Simulation summary

| crystal | symmetry | system | theory | computed widest band gap in the vicinity of the Fermi level [eV] | computed HOMO-LUMO gap [eV] |
|---|---|---|---|---|---|
| Ga₄Al₂PAs₅ | P3m1 | titanium substitutional on gallium (Ti_Ga) (site 4 of 4), 1 in 12 | GGA-PBEsol | 0.455 | 0.000 |